r²SCAN+rVV10 predicts that ordered TaTe1.5Se0.5 [P-6m2] has a B_0 of 39 GPa.
r²SCAN+rVV10 gives RbPH2Cl8 [P-1] a Rb-site V_zz of 1.92 ×10²¹ V/m², a η_Q(Rb) of 0.34, a magnitude of C_Q(Rb) of 6.21 MHz, a highest Rb NQR frequency of 3.16 MHz, a P-site V_zz of -1.01 ×10²¹ V/m² and a η_Q(P) of 0.99.
r²SCAN predicts that TiVSi2As2 [P4mm] has a Ti 3d PDOS at E_F (states/eV/Ti atom) of 0.69, a V 3d PDOS at E_F (states/eV/V atom) of 0.90, a Si 3p PDOS at E_F (states/eV/Si atom) of 0.11, an As 4s PDOS at E_F (states/eV/As atom) of 0.015 and an As 4p PDOS at E_F (states/eV/As atom) of 0.14.
r²SCAN+rVV10 predicts that Rb3UPu3S8 [R-3m] has a net magnetic moment μ of 1.1 μB per atom.
r²SCAN + spin-orbit coupling predicts that BaPdS2 [Cmcm] has an energy separation of the spin-split valence bands of 0.00 meV, a k-linear spin-splitting coefficient of the valence band of 0.00 eV Å, a spin-orbit-induced spin splitting in the conduction band of 0.00 meV and a CB spin-splitting coefficient α of 0.00 eV Å.
r²SCAN+rVV10 gives NaTlCa2Br6 [R3] a formation enthalpy of -1.9 eV/atom.
r²SCAN gives Ir2Cu2Zn3 [P-1] a spectral reflectance R(λ) at 450 nm of 55 %, a spectral reflectance R(λ) at 550 nm of 55 %, a spectral reflectance R(λ) at 633 nm of 57 % and a spectral reflectance R(λ) at 650 nm of 57 %.
r²SCAN predicts that Sr2EuRhO6 [P21/c] has a formation enthalpy of -2.4 eV/atom.
r²SCAN gives La14Ru3Pt6 [P3m1] a shortest La–Ru distance of 2.62 Å and a shortest La–Pt distance of 2.86 Å.
r²SCAN predicts that V2In [I4/mmm] has a logarithmic derivative of the magnetic moment with respect to volume of 5.88 and a hydrostatic bulk modulus of 84.8 GPa.
r²SCAN gives CrRh [Pmma] a Cr 3d PDOS per atom integrated over occupied states of 4.9, a mean energy of the filled chromium 3d states measured from the Fermi level of -2.24 eV, a Rh 4d PDOS per atom integrated over occupied states of 8.3 and a mean energy of the filled rhodium 4d states measured from the Fermi level of -3.05 eV.
HSE06 gives CoTiWO6 [P-31c] a calculated smallest valence-to-conduction band separation at the same k-point of 3.60 eV and a calculated band gap with SOC of 3.55 eV.
r²SCAN+rVV10 predicts that SrSnSe2 [Pmn21] has a splitting of the top two valence bands of 0.10 eV.
r²SCAN gives Hf3Pd2Zn7 [R-3m] a Hf 5d PDOS per atom integrated over occupied states of 3.4, a mean energy of the filled hafnium 5d states measured from the Fermi level of -1.93 eV, a Pd 4d PDOS per atom integrated over occupied states of 9.4, a mean energy of the filled palladium 4d states measured from the Fermi level of -3.37 eV, a Zn 3d PDOS per atom integrated over occupied states of 9.9 and a mean energy of the filled zinc 3d states measured from the Fermi level of -7.50 eV.
r²SCAN predicts that Sc6Rh2Zn [Immm] has an atomic volume of 20 A^3/atom.
r²SCAN gives Mg3Ag3In2 [Pmmn] an interband part of Im ε(ω) at a photon energy of 3 eV of 9.2 and an interband part of Im ε(ω) at a photon energy of 5 eV of 1.7.
r²SCAN+rVV10 predicts that K2Cu5Te5 [Cmcm] has a N(E_F) including spin-orbit coupling of 0.20 per eV per atom.
r²SCAN+rVV10 predicts that ScP2S6 [R3] has a shortest P–S distance of 2.01 Å and a shortest Sc–S distance of 2.59 Å.
r²SCAN gives CuPdO2 [Pmna] a formation enthalpy of -0.7 eV/atom.
r²SCAN predicts that LaFe2Ga3 [Cmcm] has a La-site V_zz of -11.0 ×10²¹ V/m², a η_Q(La) of 0.49, a magnitude of C_Q(La) of 54.6 MHz, a highest La NQR frequency of 11.4 MHz, a Fe-site V_zz of -5.54 ×10²¹ V/m² and a η_Q(Fe) of 0.42.
r²SCAN+rVV10 predicts that PbTe2 [I4/mcm] has a formation enthalpy of -0.3 eV/atom.
r²SCAN predicts that Ba3Sr(C2O4)4 [P1] has a Ba 5p PDOS per atom integrated over occupied states of 6.0, a barium 5p band centre (filled states only, valence band top at zero) of -10.41 eV, a C 2p PDOS per atom integrated over occupied states of 1.8, a carbon 2p band centre (filled states only, valence band top at zero) of -6.17 eV, an O 2p PDOS per atom integrated over occupied states of 4.8 and an oxygen 2p band centre (filled states only, valence band top at zero) of -3.03 eV.
r²SCAN+U+rVV10 gives KAgFeCl5 [C2/c] a formation energy relative to the convex hull of 35 meV atom⁻¹ and a D_calc of 2.90 g/cm³.
r²SCAN+U predicts that Cs3TlNi2F9 [P-3m1] has an electron mass m* in the basal (ab) plane of 0.53 m_e and an electron mass parallel to the c-axis of 7.0 m_e.
r²SCAN predicts that Heusler DyAu2In has a volume-normalised absorption cross-section of a small spherical particle in water over 400–700 nm of 29 μm²/μm³ and a volume-normalised absorption cross-section of a small spherical particle in water over 700–1350 nm of 2.9 μm²/μm³.
r²SCAN gives Y2CuAl3 [P63/mmc] an average net Bader charge per Y atom of 1.39 e, an average net Bader charge per Cu atom of -1.28 e and an average net Bader charge per Al atom of -0.50 e.
r²SCAN predicts that HfTiCoIn [P4mm] has an unsigned on-site spin magnetic moment (Ti, w/ SOC) of 0.37 μ_B, an unsigned on-site spin magnetic moment (Co, w/ SOC) of 1.63 μ_B and a total spin magnetization with SOC of 2.11 μB per formula unit.
r²SCAN+rVV10 predicts that recoil-free γ-ray resonance absorption by iridium-193 in Cs4IrH6 [R-3c] has an Ir IS vs. Ir metal of 0.34 mm/s.
r²SCAN+rVV10 predicts that NaAuBr4 [P21/c] has a density-of-states mass m_d* for holes of 4.0 m_e, a valence-band effective DOS at 300 K of 2e+20 cm^-3 and a splitting of the top two valence bands of 0.00 eV.
r²SCAN predicts that ScIrSb [Pnma] has an interband part of Im ε(ω) at a photon energy of 3 eV of 14 and an interband part of Im ε(ω) at a photon energy of 5 eV of 9.1.
r²SCAN gives SrCaTi2O6 [Pmc21] a mean Bader atomic volume of strontium of 15.2 Å³, a mean Bader atomic volume of calcium of 11.6 Å³, a mean Bader atomic volume of titanium of 6.7 Å³ and a mean Bader atomic volume of oxygen of 12.6 Å³.
r²SCAN predicts that La3IrGa3Sn2 [P-62m] has a Sn 5p PDOS at E_F (states/eV/Sn atom) of 0.13.